1. a-Al₂O₃ surface, no adsorbates, reaction Al* + 3 Hacac(g) → Al vacancy holding 3 H + Al(acac)3(g) at a top Al atom (originally bonded to 3 O), surface area of 1.11 nm² per cell: rev-vdW-DF2//r2SCAN+rVV10 (remark: r2SCAN+rVV10 missed its lab check on which materials etch; one patch of a glass that a learned potential made) overall reaction energy, normalized per atom removed -3.50 eV
2. rutile SnO₂(110) fluorinated to a coverage of 9.3 F atoms/nm², reaction Sn* + 4 F* + 3 Hacac(g) → Sn vacancy + SnF(acac)3(g) + 3 HF(g) at a top Sn atom (originally bonded to 5 O and 1 F), surface area of 1.29 nm² per cell: HSE06-D3(BJ)//r2SCAN+rVV10 (remark: r2SCAN+rVV10 missed its lab check on which materials etch; sensitive to the slab's thickness) overall reaction energy, normalized per atom removed 5.55 eV
3. Rh(s) in Fm-3m, etch reaction Rh(s) + 2 HCl(g) + PMe3(g) → RhCl2(PMe3)(g) + H2(g): r2SCAN+rVV10 overall reaction energy, normalized per atom removed -0.03 eV
4. m-HfO₂(1̄11) fluorinated to 18.3 F per nm², reaction Hf* + 4 F* + H2(g) → Hf vacancy + HfHF3(g) + HF(g) at a top Hf atom (originally bonded to already come out onto the surface, 6.3 Å from its site, and has 6 F), reconstructed surface, 1.31 nm² cell: RPBE//r2SCAN+rVV10 (remark: r2SCAN+rVV10 missed its lab check on which materials etch; the surface has many rebuilt forms, and lower ones may exist; the surface is metastable, as it has a lower form) overall reaction energy, normalized per atom removed 3.03 eV
5. GaF3(01-12) at its fivefold site, reaction Ga* + 3 F* + 2 H(Me2amd)(g) → Ga vacancy + GaF(Me2amd)2(g) + 2 HF(g) (Me2amd = N,N'-dimethylacetamidinate) at a top Ga atom (originally bonded to 5 F), 2.01 nm² cell: rev-vdW-DF2//r2SCAN+rVV10 (remark: r2SCAN+rVV10 missed its lab check on which materials etch) overall reaction energy, normalized per atom removed 3.33 eV
6. crystalline YF₃ in Pnma, etch reaction YF3(s) + 2 C2H6(g) → YF(C2H5)2(g) + 2 HF(g): rev-vdW-DF2//r2SCAN+rVV10 (remark: only r2SCAN+rVV10 has a lab check's verdict) overall reaction energy, normalized per atom removed 9.45 eV
7. α-AlF3(11-20), reaction Al* + 3 F* + Ga(NMe2)3(g) → Al vacancy + AlF2(NMe2)(g) + GaF(NMe2)2(g) at a top Al atom (originally bonded to 5 F), 1.39 nm² cell: r2SCAN+rVV10 (remark: this method missed its lab check on which materials etch) overall reaction energy, normalized per atom removed 4.44 eV
8. MgF₂(110) slab, reaction Mg* + 2 F* + 2 pyridine(g) → Mg vacancy + MgF2(py)2(g) (py = pyridine) at a top Mg atom (originally bonded to 5 F), surface area of 1.58 nm² per cell: ωB97M-V//r2SCAN+rVV10 (remark: not checked against measurements) overall reaction energy, normalized per atom removed 3.41 eV